{"compound": "AgCoW2", "space_group": "Pmmm", "method": "MACE-MPA-0 (machine-learned potential)", "mean atomic volume [Å^3/atom]": 15}
{"compound": "Re4S5SeTe2", "space_group": "P3m1", "system": "at 2 GPa", "method": "r²SCAN+D3(BJ)", "mean atomic volume [Å^3/atom]": 19}
{"compound": "As2Pd2Sr", "space_group": "I4/mmm", "method": "LAK", "mean atomic volume [Å^3/atom]": 21}
{"compound": "BaO6Ru2Sr", "space_group": "Fm-3m", "system": "at 8 GPa", "method": "GGA-PBE", "mean atomic volume [Å^3/atom]": 12}